Within r²SCAN+rVV10, triclinic C₈H₁₄NO₇V in P1̄, #2 is found to have an average N Bader charge of -1.06 e, an average H Bader charge of 0.09 e, an average V Bader charge of 2.27 e, an average C Bader charge of 0.68 e and an average O Bader charge of -1.13 e.

orthorhombic Sr-Pt-Zn compound Sr₃PtZn₂ in Pnma, #62 was studied in r²SCAN, where its average Sr Bader charge equals 1.25 e, its average Pt Bader charge equals -1.77 e and its average Zn Bader charge equals -0.98 e.

KFe3(HAsO4)2(AsO4)2 in C2/c was studied in r²SCAN+U, where its average K Bader charge equals 0.90 e, its average Fe Bader charge equals 2.01 e, its average H Bader charge equals 0.65 e, its average As Bader charge equals 2.84 e and its average O Bader charge equals -1.23 e.

Within r²SCAN, orthorhombic cobalt manganese sulfide Co₂MnS₄ in Imma, #74 is found to have an average Co Bader charge of 0.84 e, an average Mn Bader charge of 1.32 e and an average S Bader charge of -0.75 e.

monoclinic Ti-Ni-In compound Ti₄Ni₂In₅ in P2/m, #10 was studied in r²SCAN, where its average Ti Bader charge equals 1.20 e, its average Ni Bader charge equals -1.23 e and its average In Bader charge equals -0.47 e.

monoclinic lead americium fluoride PbAmF₇ in P2₁, #4 was studied in r²SCAN, where its average Pb Bader charge equals 2.51 e, its average Am Bader charge equals 2.43 e and its average F Bader charge equals -0.71 e.

orthorhombic palladium gallium arsenide Pd₄GaAs in Pnma, #62 was studied in r²SCAN, where its average Pd Bader charge equals -0.18 e, its average Ga Bader charge equals 0.62 e and its average As Bader charge equals 0.11 e.

monoclinic AuSn₂GeTe₄ in P2/m, #10 was studied in r²SCAN+rVV10, where its average Au Bader charge equals -0.17 e, its average Sn Bader charge equals 0.65 e, its average Ge Bader charge equals 0.41 e and its average Te Bader charge equals -0.39 e.